First-principles data

- CdGaSbSe in R3m, Se on Sb's site, in the growth that favours it most: r2SCAN+rVV10 with HSE06 band edges formation energy with the Fermi level at midgap 0.55 eV
- CsDyS4 in P4/nbm, Se on S's site, in the growth that favours it most: r2SCAN+rVV10 with HSE06 band edges (remark: further charges may be stable) formation energy with the Fermi level at midgap 0.18 eV
- HgBeS2 in I-42d, F on S's site, in the growth that favours it most: r2SCAN with HSE06 band edges formation energy with the Fermi level at midgap 1.26 eV
- Al2TeSe2 in I4_1md, tetragonal, N replacing Se, growth conditions giving the lowest defect formation energy: r2SCAN+rVV10 with HSE06 band edges (remark: further charges may be stable) formation energy with the Fermi level at midgap 1.33 eV
- AlTaO4 in I4_1md, tetragonal, Fe replacing Ta, growth conditions giving the lowest defect formation energy: r2SCAN with HSE06 band edges formation energy with the Fermi level at midgap 0.93 eV
- Al4GeO8 in C2/m, monoclinic, Ge-on-Al antisite, Wyckoff position 4i (0.24, 0, 0.64), at the chemical potential limit that most favours the defect: r2SCAN with HSE06 band edges formation energy with the Fermi level at midgap 0.35 eV
- chalcopyrite BeGeP2, Be-on-Ge antisite, growth conditions giving the lowest defect formation energy: r2SCAN with HSE06 band edges (remark: further charges may be stable) formation energy with the Fermi level at midgap 0.84 eV
- CaAl2Si2-type BaCd2As2 in P-3m1, trigonal, As-on-Cd antisite, growth conditions giving the lowest defect formation energy: r2SCAN+rVV10 with HSE06 band edges (remark: further charges may be stable) formation energy with the Fermi level at midgap 1.26 eV